First-principles data

| Formula | Space group | Case | Method | Remark | Result |
|---|---|---|---|---|---|
| hydrogen-terminated 4H-SiC(0001) surface with one H bonded to each topmost Si | - | reaction Si-H* + BuSH → Si-SBu* + H2 (BuSH = butanethiol), 0.98 nm² surface unit cell | r2SCAN+rVV10 | this method missed its lab check on barriers; on the hexagonally stacked one of this polytype's two terraces | activation barrier from the adsorbed state 2.18 eV; E_TS − E(separated reactants) 1.81 eV |
| formation of CHCHCHCHCH(ad) from an adsorbed Cp ligand on (111)-oriented rhodium | - | - | RPBE//rev-vdW-DF2 | not checked against measurements | surface reaction energy ΔE, each adsorbate in its own cell 0.47 eV |
| Cu2O(100) with bridging OH at an areal density of 5.6/nm², standing in for copper's native oxide | - | reaction Mo(NtBu)2(NMe2)2 → Mo(NtBu)2(NMe2)* + NMe2* (with further changes of bonds; Mo(NtBu)2(NMe2)2 = bis(tert-butylimido)bis(dimethylamido)molybdenum), in-plane cell area 1.43 nm², pressure of the gas 10 Pa | transition-state theory on optB88-vdW//r2SCAN+rVV10 | r2SCAN+rVV10 missed its lab check on sticking probabilities; a lower path may exist; with estimated vibrations | log10 of the first-order rate constant for reaction of the adsorbed species, in s⁻¹, at 250 °C 0.7 |
| the gas-phase reaction Zr(OiPr)4 + HF → ZrF(OiPr)3 + iPrOH | - | - | ωB97M-V//PBE0-D3(BJ) | not checked against measurements | reaction enthalpy at 298 K -48.2 kJ/mol; reaction Gibbs free energy at 298 K and 1 bar -56 kJ/mol; reaction Gibbs free energy at 500 K and 1 bar -65 kJ/mol; reaction Gibbs free energy at 700 K and 1 bar -73 kJ/mol |
| CoCl2(10-14) | - | reaction Co(OCH3)2* → Co vacancy + Co(OCH3)2(g) at a top Co atom (originally bonded to 5 Cl), 1.49 nm² cell | RPBE//r2SCAN+rVV10 | not checked against measurements | E_des(etch product) 1.14 eV |
| Pd_Ta in a-Ru50Ta50 | - | site-averaged | PBEsol on r2SCAN geometries | not checked against measurements; a learned potential made the glass; only 2 sites gave a value; sites were chosen for an easy hop of the host's atom | vacancy binding energy, E_b, with a neighbouring Ta vacancy (positive if attractive) -0.02 eV; energy barrier for hopping into an adjacent Ta vacancy 1.00 eV |
| oxygen vacancy (V_O) in a-InGaZnO4 | - | sample #8 (168 atoms), Fermi level at the CBM, relative to ½O2 | r2SCAN | a learned potential made the glass; not checked against measurements; corrected for the glass's own relaxation | formation energy of the energetically most favourable site, charge +2 2.05 eV |
| amorphous TiO2 (4.1 OH/nm²) after the reaction O-H* + Ru(PhEt)(Et-chd) → O-Ru(PhEt)(Et-chd·H)* | - | reaction Ru(PhEt)(Et-chd·H)* + H2 → RuH(PhEt)* + Et-chd·H2, in-plane cell area 1.46 nm², pressure of the gas 10 Pa | transition-state theory on optB88-vdW//r2SCAN+rVV10 | not checked against measurements; a higher saddle may lie on the way; a lower path may exist; one patch of a glass that a learned potential made; the precursor's own reaction is doubtful; the saddle may be that of another motion; with estimated vibrations | log10 of the first-order rate constant for reaction of the adsorbed species, in s⁻¹, at 250 °C -0.5 |
| the gas-phase dissociative ionization e⁻ + MeCp → C5H4 (SMILES [C]1C=CC=C1) + CH3⁺ + 2 e⁻ | - | parent molecule: methylcyclopentadienyl radical | PBE0-D3(BJ)//ωB97X-D3(BJ) | not checked against measurements | thermochemical threshold at 0 K 14.45 eV |
| NiAl | Pm-3m | free-standing 1.73 nm thick (111) film, 21 atomic layers, both faces Al-terminated, 300 K, current along [10-1] | r2SCAN | not checked against measurements | width-normalized ballistic conductance 15.8 G₀/nm; ballistic conductance per unit area 0.707 ×10¹⁵ S/m²; ballistic conductance per unit area normalised by its bulk value 0.688; relative conductivity σ/σ_bulk (constant-τ approximation, same τ for both) 0.592 |
| an extra Bi atom in organosilicate glass (SiCOH) with CH2 as a quarter of its bridges | - | charge 0, mean over cells' lowest sites | r2SCAN | this method missed its lab check; the glass is a bond-switching model | nearest-neighbour distance from Bi 2.88 Å |
| free-standing (111) slab of polar orthorhombic (Pca21) HfO2 with 3 cation layers | - | polar axis [001], positive face: F⁻ added, negative face: O → F, 1 each per 45 Å² | r2SCAN+rVV10 | not checked against measurements | interlayer spacing between cation layers 1 and 2 (numbered from the positively polarized surface) 2.948 Å; interlayer spacing between cation layers 2 and 3 (numbered from the positively polarized surface) 2.926 Å |
| 2H-WS2 | P63/mmc | Sb on S's site | r2SCAN+rVV10 | - | QTAIM charge of the Sb atom with the defect in the -1 charge state 0.08 e |
| the gas-phase ion-pair formation e⁻ + HfCl2(NH2) → HfCl2⁺ + NH2⁻ + e⁻ | - | - | ωB97M-V//ωB97X-D3(BJ) | not checked against measurements | thermochemical threshold at 0 K 11.41 eV |
| pair of neutral Be and Cr atoms in vacuum | - | state: lowest found, energy reference: free atoms | scalar-relativistic Hartree-Fock | not checked against measurements | interaction energy ΔE_int at 2.2 Å 0.338 eV |
| Σ37 (43-70)[0001] symmetric tilt grain boundary in hcp Ru | - | - | r2SCAN | not checked against measurements | energy per unit area to cleave the defect-free crystal along the boundary planes 7.00 J/m^2 |